We ran r2SCAN on the (Cl_O–V_Zr) defect complex in monoclinic ZrO2 (charge -1, at a 3-fold site of O, C1 symmetry, atom: the defect's Cl, with 1 O and 2 Zr as neighbours) and found that its on-site IFC along the stiffest principal axis (rest of the lattice fixed) is 24.2 eV/Å², its second-largest eigenvalue of the single-atom Hessian (all other atoms frozen) is 5.07 eV/Å² and its lowest eigenvalue of the single-atom Hessian (all other atoms frozen) is 2.79 eV/Å². We ran ωB97X-D3(BJ) on Ir(acac)(cod)(g) + H2O2(g) → Ir(OOH)(cod)(g) + Hacac(g) (Hacac: acetylacetone (enol), acac: acetylacetonate, cod: 1,5-cyclooctadiene) and found that its reacting Ir-O bond length in reactant 1 is 2.06 Å, its Mayer bond order of the reacting Ir-O bond in the first reactant is 0.87, its q_Hirshfeld(Ir) in the first reactant is 0.20 e, its R_H–O (reacting bond in reactant 2) is 0.97 Å and its Mayer bond order of the second reactant's reacting hydrogen–oxygen bond is 0.98. We ran r2SCAN+rVV10 on the band of the Si-Si stretch of SiH2 bonded to two Si (mixed with the Si-Si stretch of SiH3 bonded to Si; one mode per cell) at the reacting site after the step Si2H6(g) → Si2H5* + H* (at two neighbouring top atoms (bare Si and bare Si)) on otherwise H-covered Si(111) (1.2 nm² cell) (remark: the product may have lower forms) and found that its vibrational frequency in the harmonic approximation is 474 cm⁻¹ and its harmonic wavenumber after deuteration (H → D) is 445 cm⁻¹. We ran ωB97M-V/SMD//B3LYP-D4 on aqueous-phase Si–N bond breaking by H3PO4 in silicon nitride modeled by the Si(NH2)3-NH2 cluster (1 M etchant, no further explicit water, associative path) (remark: this method missed its lab check) and found that its reactant-complex free energy at 25 °C, referenced to the free reactants is -30.8 kJ/mol, its relative Gibbs energy of TS1 (Si-O bond forming and H transfer, 25 °C, separated reactants taken as zero) is -13.8 kJ/mol, its free energy of the adduct intermediate relative to the isolated reactants at 25 °C is -95.4 kJ/mol, its Gibbs free energy change ΔG on going from the separated reactants to the second TS (Si–N scission) at 25 °C is -62.2 kJ/mol and its ΔG of the product complex vs. separated reactants (25 °C) is -107.9 kJ/mol. When the band of the Si-N stretch of NH2 bonded to Si (mixed with the motion of the slab's own bonds; 4 modes per cell) at the reacting site before the step N-H* + SiMe3(NMe2) → N-SiMe2(NMe2)* + CH4 on β-Si3N4(0001) with 6.0 NH2/nm² and 6.0 NH/nm² (1.5 nm² surface cell) is calculated with r2SCAN+rVV10 (remark: such values missed their lab check in r2SCAN+rVV10), the harmonic vibrational frequency of the band's lowest mode is 833 cm⁻¹, the max. harmonic freq. in the band is 844 cm⁻¹, the harmonic wavenumber ν̃ probed by a surface-normal electric field is 844 cm⁻¹ and the ω_harm (E ∥ surface) is 835 cm⁻¹. We ran transition-state theory with Eckart tunneling on r2SCAN-D4//ωB97X-D3(BJ) on the gas-phase oxidative addition Ru(Me-amd)2(CO) + N2H4 → Ru(Me-amd)2(NH2)2(CO) (Me-amd: N,N'-dimethylacetamidinate) (remark: the same calculation in ωB97M-V missed its lab check on rates; spin-contaminated; may be far slower at low pressure) and found that its base-10 logarithm of the limiting high-pressure rate constant k∞ in cm³ molecule⁻¹ s⁻¹ at 100 °C is -29.0, its base-10 logarithm of the limiting high-pressure rate constant k∞ in cm³ molecule⁻¹ s⁻¹ at 200 °C is -26.1, its base-10 logarithm of the limiting high-pressure rate constant k∞ in cm³ molecule⁻¹ s⁻¹ at 300 °C is -24.0 and its base-10 logarithm of the limiting high-pressure rate constant k∞ in cm³ molecule⁻¹ s⁻¹ at 400 °C is -22.5. When a Ga atom (bonded to 4 O at 1.83 to 1.91 Å) (the higher in coupling of 2 such) in a-In–Ga–Zn–O with cation ratio In:Ga:Zn = 1:3:6 (undefected host, quenched structure no. 5) is calculated with HSE06 on r2SCAN geometries (remark: such values missed their lab check; a learned potential made the glass), the ⁷¹Ga quadrupole coupling C_Q (eQV_zz/h) is 14.0 MHz. When a Zn atom (neighbours O at 1.88, 1.89 and 1.92 Å; nearest metal Ga at 3.04 Å; 2.85 Å from the defect) at an O vacancy (charge +2; the missing O was bonded to 1 In and 3 Zn; nearest metals Zn at 2.0 Å, Zn at 2.5 Å, In at 2.5 Å, Zn at 2.9 Å and Zn at 3.2 Å) in low-density a-InGaZnO4 (ρ = 4.75 g/cm³) is calculated with LAK ΔSCF on r2SCAN geometries (remark: not checked against measurements; a learned potential made the glass; without the cell's charged background, about 0.2 eV higher per unit of positive charge), the Zn 2p XPS binding energy shift vs. the mean over Zn atoms in the defect-free film is 0.80 eV. We ran PBEsol ΔSCF on r2SCAN+rVV10 geometries on a surface Hf atom (bonded to 4 O and 2 F, and to N of the adsorbate; 1.1 Å below the adsorbate-free surface's top heavy atom) beside intact adsorbed N2 on monoclinic HfO2(001) after fluorination, with 7.6 F atoms/nm² in bridge sites (0.95 nm⁻² coverage) (remark: its lab check passed, but had no case like this; one of several forms of this termination; the surface is metastable, as it has a lower form; its calibration, in a metal, may not carry over; less sure for a transition metal in a compound) and found that its Hf 4f7/2 core ionization energy (relative to the vacuum level of the surface with no adsorbate, calibrated using one experimental peak) is 22.37 eV. We ran r2SCAN on HSE06 geometries on the (Li_Ga–P_N) defect complex in wurtzite GaN [No. 186] (charge +1, spin 1/2, about C1 symmetry, nucleus: N with 1 Li at 1.88 Å and 3 Ga at 1.89 to 1.91 Å, 2.94 Å from the atom with the most spin, mean of 2 alike) (remark: this charge is never the stable one; in a test radical the isotropic part was over 25% off the all-electron value) and found that its isotropic ¹⁴N hfcc is 14.6 MHz and its ¹⁴N anisotropic hyperfine constant b (A∥ = a + 2b) is 4.59 MHz. When single-layer h-BN (no substrate) with Cd_B next to V_N is calculated with r2SCAN+rVV10 + spin-orbit coupling (remark: the conduction band edge is a weakly bound state; such values missed their lab check), the E_CBM - E(+/0) is 5.71 eV and the E_CBM - E(0/-) is 0.94 eV. We ran r2SCAN+rVV10 on an N atom (bonded to 2 C and Hf) of intact adsorbed Hf(NEtMe)4 on bare AlN (10-10) substrate (0.59 nm⁻² coverage) (remark: partly dissociated, with a bond stretched by over 18%; at best metastable, as a reacted form is lower) and found that its N-C bond distance is 1.45 Å, its N-Hf bond distance is 2.05 Å and its height along the surface normal, measured from the adsorbate-free slab's topmost heavy atom is 3.8 Å. When the short-circuited Pd(110)/Pca2_1-Hf0.5Zr0.5O2(001)/Pd(110) heterostructure (8 cation planes thick, ordered alloy, fcc Pd strained to fit the film, abrupt single-domain model, polarization counted from cubic fluorite, polarized from bottom to top, with one O moved from the film's outermost layer into the electrode at the top interface, one per 79 Å², neutral cell) is calculated with r2SCAN+rVV10 (remark: not checked against measurements; an electrode reconstructed; the defect may be spread over several sites), the distance of the closest zirconium atom from the vacancy site in the optimised geometry is 2.08 Å, the distance of the closest palladium atom from the vacancy site in the optimised geometry is 2.09 Å, the distance of the closest oxygen atom from the vacancy site in the optimised geometry is 1.88 Å, the distance of the closest hafnium atom from the vacancy site in the optimised geometry is 1.91 Å and the relaxed nearest-neighbour distance from the displaced O to Pd is 2.02 Å. When CH3O adsorbed on Mo(110) precovered with 1.7 C6H6 per nm² (1.75 nm² cell) is calculated with RPBE//rev-vdW-DF2 (remark: the same calculation in rev-vdW-DF2 missed its lab check on clean surfaces; the clean surface's cell may differ in width), the weakening of adsorption relative to the clean surface (positive if weaker) is 0.29 eV. We ran r2SCAN on an In atom (bonded to 5 O at 2.04 to 2.25 Å) in a-In–Ga–Zn–O with cation ratio In:Ga:Zn = 1:1:2 (undefected host, quenched structure no. 8) (remark: such values missed their lab check, which had only other elements; a learned potential made the glass) and found that its C_Q (e²qQ/h) of ¹¹⁵In is 146 MHz and its electric field gradient asymmetry parameter is 0.33. When Ni substitution for Al at the (112)[1-10] symmetric tilt GB in CuAl2 (θ phase) (substitutional at the most open Al site, one solute per 0.83 nm²) is calculated with r2SCAN (remark: not checked against measurements), the E_seg relative to a substitutional site in bulk CuAl2 (negative if bound) is -0.36 eV.